Computed values

With rev-vdW-DF2, we obtain for the band of the Hf-O stretch of OH bonded to Al and Hf (mixed with the Al-O stretch of OH bonded to Al and Hf; one mode per cell) at the reacting site after the step Hf-O-H* + AlMe3 → Hf-O-AlMe2* + CH4 (earlier: HfCl4 binds at O-H and loses Cl as HCl, then H2O replaces the grafted group's Cl with OH, releasing HCl (three times)) on (101)-oriented alpha-cristobalite SiO2 with 4.9 Q3 Si-OH surface sites per nm² (cell area 1.6 nm²) (remark: such values missed their lab check in r2SCAN+rVV10; the product may have lower forms) a harmonic vibrational frequency of 501 cm-1. With HSE06 at r2SCAN's lattice, we obtain for the vacancy-N pair (Va_{P}–N_{P}) in GaP (charge -1, C1 symmetry, local vibrational mode: the highest of 3) a harmonic mode frequency ω (64-site supercell, Brillouin zone sampled at one point) of 517 cm-1. Calculations on the band of the C-H stretch of CH bonded to two C and Ru (5 modes per cell) at the reacting site after the step O-H* + RuCp2 → O-Ru(C5H5)* + CpH on hydroxylated monoclinic HfO2(-111) slab carrying 2.3 bridging and 2.3 terminal OH groups per square nanometer (cell area 1.3 nm²) with rev-vdW-DF2 (remark: such values missed their lab check in r2SCAN+rVV10; the product may have lower forms) yield an intensity-weighted ⟨ν̃_harm⟩ of 3148 cm-1. With r2SCAN+rVV10, we obtain for the band of the Si-H stretch of SiH bonded to three Si (one mode per cell) beside the reacting site before the step SiH2Cl2(g) → SiH2Cl* + Cl* (at two neighbouring top atoms (bare Si and bare Si)) on H/Si(111) (H-capped everywhere but the reacting site) (cell area 1.2 nm²) a harmonic vibrational frequency of 2147 cm-1, a 0→1 transition wavenumber (Morse oscillator estimate) of 2068 cm-1 and a harmonic vibrational frequency upon H-to-D isotopic substitution of 1544 cm-1. Calculations on the band of the antisymmetric N-H stretch of hydrogen-bonded NH2 bonded to Si (one mode per cell) at the reacting site after the step N-H* + Ru(EtCp)(dmpd) → N-Ru(EtCp)* + Hdmpd (dmpd = 2,4-dimethylpentadienyl) on β-Si3N4(0001) with surface densities of 6.0 nm⁻² for NH2 and 6.0 nm⁻² for NH (cell area 1.5 nm²) with PBEsol (remark: such values missed their lab check in r2SCAN+rVV10; the product may have lower forms) yield a harmonic vibrational frequency of 3415 cm-1. With r2SCAN, we obtain for a Li-for-Ga substitution (Li_{Ga}) in GaN (charge -2, C3v symmetry, local vibrational mode: the highest of 7, mostly of atoms other than the defect's Li, 2-fold degenerate) (remark: may lie within the host's longitudinal optical band) a harmonic frequency of 759 cm-1. Calculations on the band of the symmetric Zr-O stretch of OH bonded to In and Zr (one mode per cell) at the reacting site after the step O-ZrCl3* + H2O → O-ZrCl2(OH)* + HCl (earlier: ZrCl4 binds at O-H and loses Cl as HCl) on amorphous InGaZnO4 with 6.9 OH/nm² (cell area 1.2 nm²) with rev-vdW-DF2 (remark: such values missed their lab check in r2SCAN+rVV10; one small patch, and a learned potential made the glass; other bonds also changed, which the equation doesn't show; the product may have lower forms; less sure, as it couples to atoms that were held) yield a harmonic vibrational frequency of 532 cm-1.